Computed values

1. Pd7Au4Cd in P-1, (001) surface: RPBE workfunction 5.04 eV